GGA-PBEsol gives bromine incorporated on the selenium sublattice in a sheet of TiSSe (14.3% Br substitution) (remark: doubtful) an E_vac − E_F of 5.20 eV.
HSE06@PBE gives the (100) surface of LiBiSeTe in Pmn21 (6.7 Å film) a theoretical band gap of 1.07 eV.
r²SCAN gives a neutral vacancy on the zinc sublattice (site 2 of 3) in ordered Mg₀.₄Zn₀.₆S in No. 8 (30-atom supercell) a total spin magnetic moment of the cell of 2 μ_B and a largest atomic spin magnetic moment of 0.317 μ_B.
GGA-PBEsol predicts that Pd₄Ba₂PNSb₂ in No. 99 (remark: doubtful: the cell and its end members may not have kept one structure) has an alloy formation enthalpy from the P4mm parent compounds BaPd₂PSb and BaPd₂NSb of 33.52 meV atom⁻¹.